First-principles data

compound, symmetry, system, theory, remark, result
SnGe6Si9, Pm, "Ga substituting for Si (site 1 of 9), 1 in 18", MS-B86bl, -, computed widest gap near the Fermi level 0.282 eV; computed gap between filled and empty levels 0.000 eV
HfZr2Rh3, -, "(001) thin film, thickness: approx. 15 Å, indexing: ordered cell, substitution: Ir for outermost Rh", HISS, -, density of states within about 0.2 eV of the Fermi level 0.265 states/eV per atom
BaSrIrGa, R3m, -, PBEsol, -, elastic constant C13 8.94 GPa; elastic constant C33 22.14 GPa; elastic constant C44 3.03 GPa; Poisson's ratio (Hill average) 0.369; longitudinal speed of sound in a polycrystal 2.352 km/s; transverse speed of sound in a polycrystal 1.071 km/s
SrFe2P2, "I4/mmm, no. 139", "(101) facet, thickness t = 3.6 Å", PBEsol+SOC, -, work function 4.5 eV
IrCo2Al4, "Cmmm, no. 65", -, MACE-MPA-0 (machine-learned potential), -, formation energy -0.6 eV/atom
MgPSe3, -, "point defect Te(Se) in a sheet, 1 of 24 replaced", HISS, -, computed widest gap near the Fermi level 3.391 eV; computed gap between filled and empty levels 3.391 eV
Ga2PSb, Cm, -, MACE-MPA-0+D3(BJ) (machine-learned potential), -, formation energy -0.2 eV/atom
MoCo3SiGe3, "P1, no. 1", -, PET-OMat-S (machine-learned potential), -, shear modulus (Hill average) 68.71 GPa; Young's modulus (Hill average) 179.9 GPa; highest zone-centre vibration of the computed cell 396.1 cm⁻¹; energy of mixing from MoCo3Si4 and MoCo3Ge4 in the R3 structure 10.22 meV/atom; Poisson's ratio (Hill average) 0.309; longitudinal speed of sound in a polycrystal 5.528 km/s
Ni3Pt, "P63/mmc, no. 194", -, r2SCAN+rVV10, -, density of states within about 0.4 eV of the Fermi level 1.139 states/eV per atom; spin polarisation near the Fermi level -72.73 %; largest spin moment on one atom 0.844 μB
BaPdSi, P213, -, MS-B86bl, -, density of states within about 0.4 eV of the Fermi level 0.322 states/eV per atom
YAg6Al4, "P-6m2, no. 187", "point defect Ag(i)^{0}, supercell size: 33 atoms", r2SCAN, -, density of states within about 0.4 eV of the Fermi level 0.274 states/eV per atom
Na2LiRhH6, "Fm-3m, no. 225", "(110) facet, thickness t = 10.2 Å", LAK, doubtful: it includes the strain energy of another functional's geometry, surface energy 0.6 J/m2
Ga3PAs2, C2221, "(110) surface, 5.3 Å film", PBEsol, "doubtful: the cells may differ in a second way, such as a distortion that only some of them made, so their differences needn't come from the stated change", ionization energy 4.8 eV
NaRaIrH6, "F-43m, no. 216", "point defect V(Ra)^{0}, 36-atom supercell, elemental reference states", r2SCAN+rVV10, -, formation energy 8.6 eV
UNi2P2, "I4/mmm, no. 139", "point defect Cu(Ni), 1 of 10 replaced", PBEsol, doubtful, density of states within about 0.4 eV of the Fermi level 1.300 states/eV per atom; net spin moment of the cell 7.558 μB; largest spin moment on one atom 1.288 μB
hexagonal YH3O3, -, "(0001) facet, thickness t = 5.2 Å", SCAN, -, computed smallest direct gap 4.469 eV
ScTaO4, P21, -, PBEsol, -, volume 11 Å³/atom
ordered Sc0.5In0.25Al0.25N, "P4/mmm, no. 123", "point defect V(In)^{0}, supercell size: 32 atoms", HISS, "doubtful: the moment doesn't fit the electron count, so bands are partly filled on this k-mesh", computed widest gap near the Fermi level 1.392 eV; computed gap between filled and empty levels 0.000 eV; net spin moment of the cell 0.750 μB; largest spin moment on one atom 0.174 μB
dicalcium manganate, "Pbam, no. 55", "(010) facet, thickness t = 4.6 Å", r2SCAN+rVV10, doubtful: it includes the strain energy of another functional's geometry, surface energy 2.0 J/m2
Y2TeSe, P63/mmc, "neutral Te-on-Se antisite, 32-atom cell, from the pure elements", LDA, doubtful: it includes the strain energy of another functional's geometry, formation energy 0.9 eV
Hf2ZrIn3, -, "(010) thin film, ~13 Å thick ({110} of the parent tetragonal lattice), outermost In replaced by Ga", HSEsol+SOC, -, work function 3.8 eV
InAu2SnBi, C2/m, -, r2SCAN, -, lattice constant a 13.95 Å; lattice constant b 4.454 Å; lattice constant c 10.34 Å; density 10.97 g/cm³; mean distance to the nearest neighbour 2.823 Å; β of the conventional cell 127.9 °
Nb2F5, Im-3m, "neutral F vacancy (site 1 of 2), 42-atom cell", HSE06, "doubtful: the average over energy may be far from the value at the Fermi level itself, and can even change the other way", density of states within about 0.4 eV of the Fermi level 0.121 states/eV per atom
CoNiB, "Fdd2, no. 43", "point defect Al(Co), 1 of 8 replaced", HSE03, -, density of states within about 0.4 eV of the Fermi level 0.410 states/eV per atom